First-principles data

Calculations on BaMgCuAs2 in I-4m2 with PET-OMAD-S (machine-learned potential) yield a wavenumber of the lowest-lying optical phonon at the Brillouin zone centre (negative if imaginary) of 72.81 cm^-1. With r2SCAN, we obtain for Ag2CdGeTe2Se2 in C2 (+1.5% biaxial strain in (100), no Poisson relaxation) a wavenumber of the lowest-lying optical phonon at the Brillouin zone centre (negative if imaginary) of 31.17 cm^-1. With MACE-MPA-0 (machine-learned potential), we obtain for Cd2Zn3Te5 in I-4m2 (shear strain of +1.2% between the [100] and [001] directions) a wavenumber of the lowest-lying optical phonon at the Brillouin zone centre (negative if imaginary) of 30.30 cm^-1. With PET-OMat-S (machine-learned potential), we obtain for BaMg2S3 in Immm a wavenumber of the lowest-lying optical phonon at the Brillouin zone centre (negative if imaginary) of 69.76 cm^-1. With HSE06, we obtain for Lu2O2Te in P-3m1 ((10-10)-plane biaxial strain: +1%) a wavenumber of the lowest-lying optical phonon at the Brillouin zone centre (negative if imaginary) of 96.54 cm^-1. With r2SCAN, we obtain for Al3B2NAs4 in R3m a wavenumber of the lowest-lying optical phonon at the Brillouin zone centre (negative if imaginary) of 63.72 cm^-1. Calculations on CsLuO2 in P6_3/mmc with r2SCAN yield a wavenumber of the lowest-lying optical phonon at the Brillouin zone centre (negative if imaginary) of 47.74 cm^-1, a lattice thermal conductivity at 300 K, averaged over x, y and z of 8.376 W/mK, a lattice thermal conductivity κ⊥ (normal to c) at 300 K of 9.883 W/mK, a lattice thermal conductivity in the c direction at 300 K of 5.363 W/mK and an orientation-averaged phonon thermal conductivity at 300 K for isotopically pure material of 8.378 W/mK. Calculations on stannite CZGeS in I-42m (uniaxial strain ∥ [001]: +2.4%) with MACE-MPA-0+D3(BJ) (machine-learned potential) yield a wavenumber of the lowest-lying optical phonon at the Brillouin zone centre (negative if imaginary) of 74.36 cm^-1. With HSE06, we obtain for Mg3Zn2O5 in C2/m ((010)-plane biaxial strain: +0.75%) a wavenumber of the lowest-lying optical phonon at the Brillouin zone centre (negative if imaginary) of 137.1 cm^-1. Calculations on KZn2InSe4 in I222 with PBEsol yield a wavenumber of the lowest-lying optical phonon at the Brillouin zone centre (negative if imaginary) of -61.18 cm^-1, an average ε∞ of 6.783 and a zero-frequency electronic refractive index (directional average) of 2.604. With PBEsol, we obtain for MgSn2Bi2 in Cmc2_1 a wavenumber of the lowest-lying optical phonon at the Brillouin zone centre (negative if imaginary) of 23.43 cm^-1. Calculations on NiAlGe in F-43m with PET-OMAD-S (machine-learned potential) yield a wavenumber of the lowest-lying optical phonon at the Brillouin zone centre (negative if imaginary) of 211.5 cm^-1. With PBEsol, we obtain for GaAl2N3 in P4/nmm a wavenumber of the lowest-lying optical phonon at the Brillouin zone centre (negative if imaginary) of 148.8 cm^-1, a lattice thermal conductivity at 300 K, averaged over x, y and z of 19.84 W/mK, a lattice thermal conductivity κ⊥ (normal to c) at 300 K of 22.70 W/mK, a lattice thermal conductivity in the c direction at 300 K of 14.10 W/mK and an orientation-averaged phonon thermal conductivity at 300 K for isotopically pure material of 19.93 W/mK. With PBEsol, we obtain for YScN2 in Pmmn (-0.75% biaxial strain in the (001) plane) a wavenumber of the lowest-lying optical phonon at the Brillouin zone centre (negative if imaginary) of 154.9 cm^-1. Calculations on SrAs2O6 in C2/m with PBEsol yield a wavenumber of the lowest-lying optical phonon at the Brillouin zone centre (negative if imaginary) of 103.2 cm^-1, an average ε∞ of 3.817 and a zero-frequency electronic refractive index (directional average) of 1.954. With HSE06, we obtain for TiAgCu in I4mm (in the ZrAgCu lattice) a wavenumber of the lowest-lying optical phonon at the Brillouin zone centre (negative if imaginary) of 113.2 cm^-1.